Simulation summary

Calculations on the gas-phase reaction BHI2 → BI + HI with RPBE//PBE0-D3(BJ) (remark: not checked against measurements) yield a reaction enthalpy at 298 K of 317.5 kJ/mol.
Calculations on monolayer WS2 on a polar monolayer of α-In2Se3-type Al2Se3 (2×2 on √3×√3 cells, rotated by 30°, the polar layer strained to fit, the polar layer's dipole towards WS2, which lies on its fourfold side) with rev-vdW-DF2 with spin-orbit coupling (remark: not checked against measurements) yield a valence band maximum relative to the vacuum above (at Γ in the supercell's folded zone) of -4.573 eV, a share of the valence band maximum on layer 1 from the bottom of 100 %, a share of the valence band maximum on layer 2 from the bottom of 0.00 %, a conduction band minimum relative to the vacuum above (at K in the supercell's folded zone) of -4.123 eV, a share of the conduction band minimum on layer 1 from the bottom of 1 % and a share of the conduction band minimum on layer 2 from the bottom of 99 %.
Calculations on an Al atom (bonded to Cl, and to O of the surface) of intact adsorbed AlCl on α-cristobalite SiO2 (101) with silanol number α_OH = 4.9 nm⁻² (single silanols) (coverage = 0.61/nm2) with r2SCAN ΔSCF on r2SCAN+rVV10 geometries (remark: not checked against measurements; at best metastable, as a reacted form is lower) yield a core-level Al 2p3/2 binding-energy shift (relative to Al bonded to Cl in gaseous aluminium monochloride) of -1.94 eV, an initial-state part of the Al 2p3/2 shift (relative to Al bonded to Cl in gaseous aluminium monochloride) of -0.65 eV and a final-state (screening) part of the Al 2p3/2 shift (relative to Al bonded to Cl in gaseous aluminium monochloride) of -1.29 eV.
With PBE0-D3(BJ)//ωB97X-D3(BJ), we obtain for fragmentation of a free PbS molecule into the Pb⁻ anion and atomic sulfur upon electron capture (remark: not checked against measurements) a thermochemical threshold energy at 0 K of 3.25 eV.
With r2SCAN+rVV10//rev-vdW-DF2, we obtain for the reaction Ru(CH2CHCHCH2)(PhEt)* + O* → Ru(CH2CHCHCH)(PhEt)* + OH* on Ru(0001) (PhEt: ethylbenzene) (remark: the same calculation in rev-vdW-DF2 missed its lab check) an activation barrier from the separately adsorbed reactants of 1.64 eV.
Calculations on Pca2₁ ZrO2 with an uncompensated oxygen-vacancy concentration of 1.56% of the O sublattice ((001) film, biaxial misfit strain -2%, Zr32O63 computational cell) with DFT-PBEsol (remark: not checked against measurements) yield a mean static permittivity (at fixed strain) of 24.7, a static permittivity normal to the film (at fixed strain) of 26.6, a mean optical permittivity of 5.78, a static permittivity along the long axis a (at fixed strain) of 21.4, a static permittivity along b (at fixed strain) of 26.1 and a static permittivity along the polar axis c (at fixed strain) of 26.6.
With optB88-vdW//rev-vdW-DF2, we obtain for oxygen transfer from adsorbed MoO2Br2 to the Si-terminated (10-11) surface of hexagonal MoSi2 to form adsorbed MoOBr2 (remark: the same calculation in rev-vdW-DF2 missed its lab check) an activation barrier from the adsorbed reactant of 0.71 eV and an energy of the transition state relative to the gas-phase reactant of -2.70 eV.
With DFT-PBEsol, we obtain for Ruddlesden-Popper Ca2TiO4 (stress-free, space group Pbca, the ideal Ruddlesden-Popper cell's axes a ≤ b, single domain at 0 K and fixed strain) (remark: the same calculation in r2SCAN+rVV10 missed its lab check) a permittivity between fields of ±1 MV/cm (along b) of 80.8, a polarization induced by 1 MV/cm (along b) of 7.06 μC/cm² and an energy density stored at 1 MV/cm (along b) of 3.40 J/cm³.
Calculations on N at the Cu/TiN coincidence phase boundary with (111) planes facing each other and Ti-terminated TiN (solute replacing the most open Cu atom, one per 0.66 nm², 4:3 surface-cell coincidence, 30° rotation, strain on TiN -2.4% and -2.4%) with DFT-r2SCAN (remark: not checked against measurements; an idealized interface, with no sites tried inside the TiN; the solute relaxes over 1 Å off that site) yield a segregation energy from an interstitial site in bulk Cu (negative if bound) of -2.44 eV.
Calculations on the W interstitial in Nb4N3 (I4/mmm) with DFT-r2SCAN yield a Bader charge of W of -0.02 e, a magnetic moment of W of 0.0 μB, a relaxation volume of 19.5 Å³, a shortest W-N distance of 2.25 Å and a shortest W-Nb distance of 2.37 Å.
With PBEsol on HSE06 geometries, we obtain for the N-Ga pair (N_O–Ga_Zn) in InGaZnO4 (IGZO) (P2/m) (Ga and Zn ordered in rows, charge +1, spin 1/2, on the O site with 2 Ga and 2 Zn at a mean 2.03 Å, about Cs symmetry, nucleus: O with 1 Ga at 1.91 Å and 3 In at 2.20 to 2.21 Å, 2.8 Å from the atom with the most spin) an isotropic ¹⁷O hyperfine coupling a of -3.86 MHz, an axial ¹⁷O hyperfine coupling b (A∥ = a + 2b) of -6.29 MHz, a quadrupole coupling eQVzz/h of ¹⁷O of -1.36 MHz and a net spin on the atom (in its Voronoi cell) of 0.036 electrons.
With CCSD(T)//ωB97X-D3(BJ), we obtain for the HfCl + NH2 dissociation channel of the isolated HfCl(NH2) molecule (remark: not checked against measurements; the spin-orbit correction may lower a closed shell slightly too much) a bond dissociation energy at 0 K of 4.57 eV.